{"formula": "SiH2(SiH3)-H cluster (silicon model) with its Si-H bond oxidized by H2O2 and NH3 in aqueous solution", "case": "3 additional explicit water molecules, 1 M preassociated etchant, stepwise oxidation", "xc": "r2SCAN-D4/SMD//B3LYP-D4", "remark": "this method missed its lab check", "ΔG of the reactant complex vs. separated reactants (25 °C) [kJ mol⁻¹]": 28.5, "ΔG‡(TS1) vs. separated reactants (Si–O formation, 25 °C) [kJ mol⁻¹]": 57.6, "G(adduct intermediate) − G(separated reactants) at 25 °C [kJ mol⁻¹]": 51.7, "TS2 free energy at 25 °C referenced to infinitely separated reactants (H-O bond making, Si-H and O-O bond breaking) [kJ mol⁻¹]": 66.8, "product-complex free energy at 25 °C, referenced to the free reactants [kJ mol⁻¹]": -392.1}
{"formula": "aqueous Sc-N scission with HF as the etching species (Sc(OH)F(H2O)-NHSc(OH)2(H2O) cluster for ScN)", "case": "1 M etchant, 3 more waters treated explicitly, bond from the metal to the incoming group forms first", "xc": "r2SCAN-D4/SMD//B3LYP-D4", "remark": "this method missed its lab check; includes the metal's uptake of water; the metal may hold too few waters; forms with a further bridge, which can be much lower, were left out", "ΔG of the reactant complex vs. separated reactants (25 °C) [kJ mol⁻¹]": -99.0, "ΔG‡(TS1) vs. separated reactants (Sc–F formation, 25 °C) [kJ mol⁻¹]": -74.7, "ΔG of the intermediate vs. separated reactants (bond intact, new ligand other than H2O on the metal, 25 °C) [kJ mol⁻¹]": -124.1, "Gibbs free energy ΔG at 25 °C of the second transition state, in which the Sc–N bond breaks and H is transferred, referenced to infinitely separated reactants [kJ mol⁻¹]": -85.0, "product-complex free energy at 25 °C, referenced to the free reactants [kJ mol⁻¹]": -187.8}
{"formula": "H3PO4-assisted hydrolysis of the Si–Si bond in the silicon cluster model Si(SiH3)2F-SiH3 in aqueous solution", "case": "explicit solvation by 3 further H2O, 1 mol dm⁻³ etchant, by an associative mechanism", "xc": "r2SCAN-D4/SMD//B3LYP-D4", "remark": "this method missed its lab check", "ΔG of the reactant complex vs. separated reactants (25 °C) [kJ mol⁻¹]": 19.5, "Gibbs free energy of the first transition state (Si-O bond formation and 2 H transfers) relative to the separated reactants at 25 °C [kJ mol⁻¹]": 80.6, "ΔG of the first intermediate (adduct) vs. separated reactants at 25 °C [kJ mol⁻¹]": 57.9, "Gibbs energy change from the separated reactants to transition state 2 (Si–Si bond scission) at 25 °C [kJ mol⁻¹]": 107.8, "Gibbs free energy of the second intermediate (bond cleaved, new group on the central atom) relative to the separated reactants at 25 °C [kJ mol⁻¹]": 96.9, "TS3 Gibbs energy vs. free reactants (2 H transfers, 25 °C) [kJ mol⁻¹]": 91.8}
{"formula": "splitting of YF2(H2O)-OY(OH)2(H2O) (Y2O3 model cluster) at the Y–O bond by H2O2 (its O–O bond remaining unbroken) under aqueous conditions", "case": "1 M etchant, 3 more waters treated explicitly, bond from the metal to the incoming group forms first", "xc": "ωB97M-V/SMD//B3LYP-D4", "remark": "this method missed its lab check; includes the metal's uptake of water; the metal may hold too few waters; forms with a further bridge, which can be much lower, were left out", "ΔG of the reactant complex vs. separated reactants (25 °C) [kJ mol⁻¹]": -79.7, "ΔG‡(TS1) vs. separated reactants (Y–O formation, 25 °C) [kJ mol⁻¹]": -72.2, "relative free energy ΔG of IM1 at 25 °C (bond still intact, new ligand other than water at the metal centre, separated reactants taken as zero) [kJ mol⁻¹]": -83.2, "second-intermediate free energy referenced to the free reactants (bond not yet broken, entering group other than water bonded to the metal, 25 °C) [kJ mol⁻¹]": -95.1, "G(INT3) − G(separated reactants) at 25 °C with the bond intact and a new non-water group bound to the metal [kJ mol⁻¹]": -97.8, "ΔG‡ of TS4 (Y–O bond scission) measured from the separated reactants at 25 °C [kJ mol⁻¹]": -54.0}
{"formula": "the aqueous oxidation of the Si-H bond of Si(OSiH3)(SiH3)2-H (a cluster model of silicon's native oxide) by H2SO5", "case": "3 further explicit waters, etchant at 1 mol/L, its parts already together, one-step oxidation", "xc": "r2SCAN-D4/SMD//B3LYP-D4", "remark": "this method missed its lab check", "ΔG of the reactant complex vs. separated reactants (25 °C) [kJ mol⁻¹]": 29.0, "Gibbs free energy of activation from the separated reactants, Si–O and H–O forming, Si–H and O–O breaking, H transferred, T = 25 °C [kJ mol⁻¹]": 100.6, "product-complex free energy at 25 °C, referenced to the free reactants [kJ mol⁻¹]": -413.3}
{"formula": "aqueous-phase hydrolysis of the Si-O linkage by water in the Si(OH)2F-OSiH3 cluster representing SiO2", "case": "neat H₂O, associative path, 2 added explicit H₂O", "xc": "ωB97M-V/C-PCM//B3LYP-D4", "remark": "this method missed its lab check", "ΔG of the reactant complex vs. separated reactants (25 °C) [kJ mol⁻¹]": 11.9, "ΔG‡(TS1) vs. separated reactants (Si–O formation, 25 °C) [kJ mol⁻¹]": 38.6, "ΔG of the first intermediate (adduct) vs. separated reactants at 25 °C [kJ mol⁻¹]": 37.2, "G_rel of intermediate 2 (adduct, 25 °C, reference: reactants at infinite separation) [kJ mol⁻¹]": 70.0, "Gibbs free energy of the third intermediate (adduct) relative to the separated reactants at 25 °C [kJ mol⁻¹]": 49.9, "ΔG‡ of TS4 (Si–O bond scission) measured from the separated reactants at 25 °C [kJ mol⁻¹]": 52.4}
{"formula": "the aqueous cleavage of the Si-O bond of Si(OSiH3)3-OH (a cluster model of SiO2) by water (helped by H2PO4⁻)", "case": "3 further explicit waters, etchant at 1 mol/L, associative path", "xc": "ωB97M-V/C-PCM//B3LYP-D4", "remark": "this method missed its lab check", "ΔG of the reactant complex vs. separated reactants (25 °C) [kJ mol⁻¹]": 18.0, "ΔG‡(TS1) vs. separated reactants (Si–O formation, 25 °C) [kJ mol⁻¹]": 49.4, "ΔG of the first intermediate (adduct) vs. separated reactants at 25 °C [kJ mol⁻¹]": 49.3, "G(TS2) − G(separated reactants) for H transfer at 25 °C [kJ mol⁻¹]": 52.3, "G_rel of intermediate 2 (adduct, 25 °C, reference: reactants at infinite separation) [kJ mol⁻¹]": 46.9, "Gibbs free energy of the third intermediate (adduct) relative to the separated reactants at 25 °C [kJ mol⁻¹]": 50.2}
{"formula": "Ge–Ge bond cleavage in GeH(GeH3)(OH)-GeH3 (Ge cluster model) by H2O, assisted by NH3, in aqueous solution", "case": "explicit solvation by 3 further H2O, 1 mol dm⁻³ etchant, by an associative mechanism", "xc": "r2SCAN-D4/SMD//B3LYP-D4", "remark": "this method missed its lab check", "ΔG of the reactant complex vs. separated reactants (25 °C) [kJ mol⁻¹]": 16.5, "ΔG of the first intermediate (adduct) vs. separated reactants at 25 °C [kJ mol⁻¹]": 50.2, "Gibbs energy change from the separated reactants to transition state 2 (Ge–Ge bond scission) at 25 °C [kJ mol⁻¹]": 97.9, "Gibbs free energy of the second intermediate (bond cleaved, new group on the central atom) relative to the separated reactants at 25 °C [kJ mol⁻¹]": 78.2, "Gibbs free energy of TS3 (H transfer) relative to the separated reactants at 25 °C [kJ mol⁻¹]": 91.5, "product-complex free energy at 25 °C, referenced to the free reactants [kJ mol⁻¹]": 14.5}